Task: estimate the B2GP-PLYP-D3(BJ)//ωB97X-D3(BJ) result for the gas-phase electron-impact dissociative ionization e + TiCl4(CO) → TiCl4⁺ + CO + 2e (remark: not checked against measurements).
Answer: thermochemical onset at 0 K 11.31 eV

Task: estimate the PBE0-D3(BJ)//ωB97X-D3(BJ) result for the gas-phase electron-impact dissociative ionization e + Ru(CO)2(PF3) → Ru(CO)(PF3)⁺ + CO + 2e (remark: not checked against measurements).
Answer: thermochemical onset at 0 K 9.10 eV

Q: What does ωB97M-V//ωB97X-D3(BJ) give for the gas-phase ion-pair formation e⁻ + Co(CO)2(NO)(PH3) → Co(CO)2(PH3)⁺ + NO⁻ + e⁻ (remark: not checked against measurements; far from the other functionals; spin-contaminated)?
A: The thermochemical onset at 0 K is 7.75 eV.

Q: What does r²SCAN-D4//ωB97X-D3(BJ) give for the gas-phase dissociative ionization e⁻ + Zr(O)H → ZrH⁺ + O + 2 e⁻ (remark: not checked against measurements)?
A: The thermochemical onset at 0 K is 14.68 eV.

Q: What does r²SCAN-D4//ωB97X-D3(BJ) give for the gas-phase dissociative electron attachment e⁻ + GeCl3(Me-amd) → GeCl2(Me-amd)⁻ (rearranged) + Cl (Me-amd: N,N'-dimethylacetamidinato) (remark: not checked against measurements)?
A: The thermochemical onset at 0 K is 0.80 eV.

Task: estimate the ωB97M-V//ωB97X-D3(BJ) result for the SiO + Br⁺ + 2e⁻ channel in the electron ionization of gas-phase SiOBr (remark: not checked against measurements).
Answer: thermochemical onset at 0 K 12.75 eV

Task: estimate the PBE0-D3(BJ)//ωB97X-D3(BJ) result for the gas-phase dissociative ionization e⁻ + BuPO3H2 → nBu⁺ (rearranged) + PO(OH)2 + 2 e⁻ (parent molecule: butylphosphonic acid) (remark: not checked against measurements).
Answer: thermochemical onset at 0 K 10.81 eV

Task: estimate the PBE0-D3(BJ)//ωB97X-D3(BJ) result for the gas-phase ion-pair formation e⁻ + InMe(dmp) → In(dmp)⁺ + CH3⁻ + e⁻ (dmp: 3-dimethylaminopropyl) (remark: not checked against measurements).
Answer: thermochemical onset at 0 K 7.52 eV

Q: What does CCSD(T)//ωB97X-D3(BJ) give for the dipolar dissociation (DD) channel e⁻ + SbF3 → F⁻ + [SbF2]⁺ + e⁻ (gas phase) (remark: not checked against measurements)?
A: The thermochemical onset at 0 K is 10.30 eV.

Q: What does PBE0-D3(BJ)//ωB97X-D3(BJ) give for the gas-phase electron-impact dissociative ionization e + GeCl3(NH2) → GeCl3⁺ + NH2 + 2e (remark: not checked against measurements)?
A: The thermochemical onset at 0 K is 11.94 eV.

Q: What does B2GP-PLYP-D3(BJ)//ωB97X-D3(BJ) give for the gas-phase electron-impact dissociative ionization e + Ru(C2H4)(CO)4 → Ru(CO)4⁺ + C2H4 + 2e (remark: not checked against measurements)?
A: The thermochemical onset at 0 K is 9.04 eV.

Task: estimate the B2GP-PLYP-D3(BJ)//ωB97X-D3(BJ) result for the gas-phase dissociative ionization e⁻ + CoCp(CO)(PH3) → CoCp(PH3) + CO⁺ + 2 e⁻ (remark: not checked against measurements; the double hybrid and the other functionals disagree).
Answer: thermochemical onset at 0 K 16.48 eV

Task: estimate the PBE0-D3(BJ)//ωB97X-D3(BJ) result for the gas-phase dissociative ionization e⁻ + Nb(NtBu)H → Nb(NtBu) + H⁺ + 2 e⁻ (remark: not checked against measurements).
Answer: thermochemical onset at 0 K 16.32 eV

Task: estimate the r²SCAN-D4//ωB97X-D3(BJ) result for the ScCl2(C2H4) + Cl⁻ channel of DEA to gaseous ScCl3(C2H4) (remark: not checked against measurements).
Answer: thermochemical onset at 0 K 0.85 eV

Q: What does PBE0-D3(BJ)//ωB97X-D3(BJ) give for the dipolar dissociation (DD) channel e⁻ + CF2ClCF2Cl → Cl⁻ + [CF2ClCF2]⁺ + e⁻ (gas phase) (parent molecule: 1,2-dichlorotetrafluoroethane) (remark: not checked against measurements)?
A: The thermochemical onset at 0 K is 8.89 eV.

Task: estimate the r²SCAN-D4//ωB97X-D3(BJ) result for the gas-phase dissociative ionization e⁻ + AlH(NiPr2) → Al(NiPr2)⁺ + H + 2 e⁻ (remark: not checked against measurements).
Answer: thermochemical onset at 0 K 9.10 eV